First-principles data

According to r2SCAN+D3(BJ), antimony on the selenium site (Sb_Se) (site 1 of 2) in Ga4TeSe2S (space group No. 156) (1 out of 8) has a ΔE_sub of 2.1 eV.